DFT results

tetragonal CsNa$_2$NbO$_4$ in I$\bar{4}$2m, tetragonal / PBEsol (remark: doubtful) / hole effective mass m$_h$* harmonically averaged over directions: 2.352 m₀
C10H4N2S2 in P-1, +1% biaxial strain in the (010) plane / rVV10 / hole effective mass m$_h$* harmonically averaged over directions: 1.764 m₀ / energy difference ΔE with respect to the unstrained lattice: 0.152 meV/atom / mean in-plane stress σ$_∥$ (positive = tensile): 0.196 GPa
monoclinic beryllium diphosphide in P2$_1$/c, monoclinic, +1% biaxial strain in the (010) plane / GLLB-SC / hole effective mass m$_h$* harmonically averaged over directions: 0.455 m₀
trigonal PbCd$_2$SeTe$_2$ in P3m1, trigonal / PBEsol / hole effective mass m$_h$* harmonically averaged over directions: 0.292 m₀
tetragonal Sr$_2$Li$_2$STeF$_2$ in P4mm, tetragonal / r2SCAN+rVV10 / hole effective mass m$_h$* harmonically averaged over directions: 0.714 m₀ / median optical transition energy: 6.681 eV
orthorhombic CsRbAu$_2$SSe in Amm2, orthorhombic / BLYP+D3 / hole effective mass m$_h$* harmonically averaged over directions: 1.308 m₀
CdSiO3 in P21/c, -1% uniaxial strain along [010] / PBEsol+D3 (remark: doubtful) / hole effective mass m$_h$* harmonically averaged over directions: 3.930 m₀
orthorhombic Na$_2$CdGeS$_4$ in Pmn2$_1$, orthorhombic / PBEsol (remark: doubtful) / hole effective mass m$_h$* harmonically averaged over directions: 1.490 m₀
carbon dioxide-III, at 4 GPa / PBEsol+D3 / hole effective mass m$_h$* harmonically averaged over directions: 2.071 m₀
monoclinic PbTiAs$_2$O$_8$ in C2/m, monoclinic / SCAN (remark: doubtful) / hole effective mass m$_h$* harmonically averaged over directions: 1.210 m₀
trigonal LaScH$_2$ClI$_3$ in P3m1, trigonal / r2SCAN+D3(BJ) / hole effective mass m$_h$* harmonically averaged over directions: 2.036 m₀
orthorhombic TlVF$_8$ in Amm2, orthorhombic / WC / hole effective mass m$_h$* harmonically averaged over directions: 0.958 m₀
monoclinic In$_2$Te$_2$ClBr in Cm, monoclinic / rVV10 / hole effective mass m$_h$* harmonically averaged over directions: 1.053 m₀ / polycrystalline shear modulus in the Voigt-Reuss-Hill approximation: 6.67 GPa / VRH-averaged elastic modulus E: 17.64 GPa / Poisson's ratio (Voigt–Reuss–Hill average): 0.322
cubic NiZnC$_6$N$_6$ in Fm$\bar{3}$m, cubic / r2SCAN / hole effective mass m$_h$* harmonically averaged over directions: 1.200 m₀
LiNbO3-type magnesium titanate in R3c, rhombohedral / r2SCAN / hole effective mass m$_h$* harmonically averaged over directions: 1.980 m₀
hexagonal CaPdO$_3$ in P6$_3$mc, hexagonal, on the lattice of CaNiO3 / HLE17 / hole effective mass m$_h$* harmonically averaged over directions: 2.375 m₀
tetragonal Li$_2$CdGeTe$_4$ in I$\bar{4}$2m, tetragonal / LDA / hole effective mass m$_h$* harmonically averaged over directions: 0.285 m₀
C16H11IO in P1 / r2SCAN+rVV10+SOC / hole effective mass m$_h$* harmonically averaged over directions: 2.231 m₀
rhombohedral Li$_4$SrAs$_2$ in R$\bar{3}$m, rhombohedral / PBEsol+D3(BJ) / hole effective mass m$_h$* harmonically averaged over directions: 0.337 m₀
trigonal Na$_2$Ta$_2$Se$_3$S in P3m1, trigonal, -1% biaxial strain in the (0001) plane / MGGAC / hole effective mass m$_h$* harmonically averaged over directions: 0.654 m₀
tetragonal LaInOSe$_2$ in P4/nmm, tetragonal / r2SCAN / hole effective mass m$_h$* harmonically averaged over directions: 0.582 m₀
trigonal MgZnMo$_2$N$_4$ in P$\bar{3}$m1, trigonal, -2.4% uniaxial strain along [0001] / PBEsol / hole effective mass m$_h$* harmonically averaged over directions: 0.628 m₀ / energy difference ΔE with respect to the unstrained lattice: 10.62 meV/atom / uniaxial tensile stress (negative in compression): -14.52 GPa
C10H6In2F4N4 in C2/m / HISS (remark: doubtful) / hole effective mass m$_h$* harmonically averaged over directions: 2.920 m₀
cubic In$_4$SnS$_4$ in Pa$\bar{3}$, cubic, on the lattice of In4SnSe4 / PBEsol / hole effective mass m$_h$* harmonically averaged over directions: 0.458 m₀